{"compound": "amorphous InGaZnO4 with a low mass density of 4.75 g cm⁻³", "system": "In atom (neighbours O at 2.05, 2.07, 2.10, 2.17 and 2.35 Å; nearest metal Zn at 2.91 Å; 4.66 Å from the defect) at interstitial H (charge 0; as H on metal; nearest metals Zn at 1.7 Å, Ga at 2.0 Å, Zn at 3.3 Å, Zn at 3.7 Å and In at 3.7 Å)", "method": "r²SCAN", "remark": "a learned potential made the glass; the structure isn't a minimum in HSE06; this form is never the stable one in HSE06", "s-orbital spin population in the atom's PAW sphere [electrons]": -0.002, "p-projected spin density integrated over the atomic PAW sphere [electrons]": -0.002, "d spin density integrated over the atom's PAW sphere [electrons]": 0.002}